DFT results

GaInP2 in P3m1, #156, (11-20) surface, 8.0 Å thick film by DFT-LDA => ionization energy 5.62 eV
AlGaInAs3 in Imm2, #44, (100) surface, 8.3 Å thick film by DFT (PBE) => surface energy 0.55 J/m²
Mg3Hg3Se5S in P31m, #157 by MACE-MPA-0 (machine-learned potential) => bulk modulus 44 GPa
TaVSe4 in P-6m2, #187, neutral Va_V, pure-element reservoirs, 24-atom supercell by PBE+D3(BJ) => formation energy 3.86 eV
TiO2, (110) film, about 8 Å thick, with S for the outermost O by DFT (PBE) => work function 4.97 eV
LaBa2SbO6 in C2/m, #12 by PBE+D3(BJ) => electron effective mass 0.52 electron masses
AuNi2Ir in Pmmm, #47, (110) surface, 4.3 Å thick film by PET-OMat-S (machine-learned potential) => surface energy 1.59 J/m²
ZrHfO4 in P-4m2, #115, neutral Vac_Hf, pure-element reservoirs, 24-atom supercell by PW91 => formation energy 16.10 eV
As2Se3 in C2/m, sheet, 4 layers by SevenNet-l3i5+D3(BJ) (machine-learned potential) => cleavage energy 0.44 J/m²
Ge3Si3SeN7 in R3, far pair by MACE-MPA-0 (machine-learned potential) => interaction energy of the pair (negative for attraction) 0.511 eV
O1-NiO2 in P-3m1, #164 by rev-vdW-DF2 => volume 9.8 Å³ per atom
InNbO3 in R3m by DFT-LDA (remark: doubtful: it includes the strain energy of another functional's geometry) => formation energy -2.38 eV per atom
WMn2Sn in Fm-3m, (110) surface, 8.6 Å film by DFT (PBE) (remark: doubtful) => density of states within about 0.2 eV of the Fermi level 1.250 states/eV per atom
SrBa, (010) slab, approx. thickness: 13 Å, orientation: {110} (parent cubic basis), substitution: K for outermost Ba by DFT (PBE) => density of states within about 0.2 eV of the Fermi level 1.167 states/eV per atom
FeNi in C2/m, #12, (100) surface, 4.1 Å thick film by DFT (PBE) => mean distance to the nearest neighbour 2.418 Å, distance between the film's outermost nuclei 2.026 Å, shortest distance between two atoms 2.407 Å
Hg4Te3Se in P-43m, #215, neutral Se_Te, supercell of 32 atoms by PBEsol+D3(BJ) => calculated gap between filled and empty levels 0.000 eV
AlZr3, (0001) slab, thickness ≈ 10 Å, Nb substituted for the outermost Zr by DFT (PBEsol) => work function 4.36 eV
InAlSc2O6 in R3, #146 by DFT (PBEsol) => formation energy -2.96 eV per atom
AlB3N4 in P-43m, #215 by PET-OMat-S (machine-learned potential) => energy of mixing from BN and AlN in the F-43m structure 306.4 meV/atom
NiH in Fm-3m, (001) surface, 7.4 Å film by DFT (PBE) (remark: doubtful) => density of states within about 0.2 eV of the Fermi level 0.540 states/eV per atom
SnSb2Te4, 2D slab by DFT (PBEsol) => electron affinity 4.29 eV
L21 SnMnNi2 by RPBE => magnetic moment 1.02 μB per atom; vs experiment: saturation moment per atom = 1.01 μB (L21)
Hf2CN in P4/mmm, O substituting for N, 1 in 8 by DFT (PBE) => substitution energy -1.28 eV
AlIn2P2As in P3m1, #156, neutral Vac_As, pure-element reservoirs, 24-atom supercell by DFT-LDA (remark: doubtful: it includes the strain energy of another functional's geometry) => formation energy 2.53 eV